Simulation summary

We ran RPBE on the (112) surface of TaCuGe2 [P4/nmm] and found that its RPBE ΔE_ads(*H) is -0.42 eV, its RPBE ΔE_ads(*Cl) is -1.47 eV and its RPBE adsorption energy difference E_ads(H) − E_ads(Cl) is 1.05 eV. We ran RPBE on the (021) surface of YZr3N4 [Cmmm] (slab: large) and found that its RPBE ΔE_ads(*H) is -0.09 eV, its OH adsorption energy (RPBE) is -1.338 eV and its difference in adsorption energy (H minus OH) calculated with the RPBE functional is 1.25 eV. We ran RPBE on the (100) surface of B2FeRh5Sc2 [P4/mbm, no. 127] and found that its RPBE ΔE_ads(*H) is -0.79 eV, its RPBE ΔE_ads(*S) is -2.571 eV and its RPBE adsorption energy difference E_ads(H) − E_ads(S) is 1.78 eV. When the (0001) surface of magnesium hafnate [R-3, no. 148] is calculated with RPBE, the RPBE ΔE_ads(*H) is 2.28 eV. When the (010) surface of Au8Sn3Sr3 [Pnnm, no. 58] is calculated with RPBE, the RPBE ΔE_ads(*H) is 0.09 eV, the RPBE ΔE_ads(*S) is -0.97 eV and the RPBE adsorption energy difference E_ads(H) − E_ads(S) is 1.05 eV. When the (001) surface of BiKMg [P4/nmm, no. 129] is calculated with RPBE (remark: relaxed again to a volume 10% larger than its try's), the RPBE ΔE_ads(*H) is 1.30 eV. When the (110) surface of SrIrGa3 [Cmcm] is calculated with RPBE, the RPBE ΔE_ads(*H) is -0.138 eV, the CO adsorption energy (RPBE) is -0.91 eV and the difference in adsorption energy (H minus CO) calculated with the RPBE functional is 0.77 eV. We ran RPBE on A15 SnTa3 and found that its RPBE ΔE_ads(*H) is -0.955 eV, its CO adsorption energy (RPBE) is -2.29 eV and its difference in adsorption energy (H minus CO) calculated with the RPBE functional is 1.33 eV.